First-principles data

compound & symmetry & method & formation energy per atom [eV atom⁻¹] \\
\hline
FePaMoO6 & No. 163 & r2SCAN+U & -2.5 \\
La3Y & No. 12 & DFT (r2SCAN) & 0.0 \\
La2Pd3In5 & No. 36 & DFT (r2SCAN) & -0.8 \\
Y12Ni6Bi & No. 204 & DFT (r2SCAN) & -0.4 \\
MgCPH6Cl3 & No. 1 & r2SCAN+rVV10 & -0.8 \\
Y2Ni2Sb & No. 127 & DFT (r2SCAN) & -0.6 \\
Ca2Zn7In & P-4m2 & DFT (r2SCAN) & -0.3 \\
NiPt3 & Pmm2 & DFT (r2SCAN) & 0.0 \\
V2Mn3Ga3 & No. 71 & DFT (r2SCAN) & -0.3 \\
La2PdPtAu & No. 11 & DFT (r2SCAN) & -0.9 \\
Cs3LiCr2Cl9 & No. 12 & r2SCAN+U+rVV10 & -1.9 \\
C26H32N2 & No. 2 & r2SCAN+rVV10 & -0.1 \\
ScGaGe2 & P4/mmm & DFT (r2SCAN) & -0.3 \\
La5Pt2Bi & No. 140 & DFT (r2SCAN) & -1.0 \\
Mn2Pt9Sb & P4/mmm & DFT (r2SCAN) & -0.4 \\
SrCu2BSe4 & No. 121 & DFT (r2SCAN) & -0.7 \\